Simulation summary

* strontium cobalt oxide (SrCoO2) (Pnma): r2SCAN+U net magnetic moment 0.00 μB per atom
* Rb2UHfSe6 (Fm-3m): r2SCAN+rVV10 net magnetic moment 0.00 μB per atom